tetragonal intermetallic Ta8Co (space group I4/mmm, #139) | r²SCAN | calculated density 16.1 g/cm3